Computed values

SF6 adsorbed on bare Ni(111), coverage 1.20 per nm², intact by rev-vdW-DF2 (remark: the same calculation in r2SCAN+rVV10 missed its lab check; at best metastable, as a reacted form is lower in r2SCAN+rVV10) → binding energy to the surface (negative if bound) -0.19 eV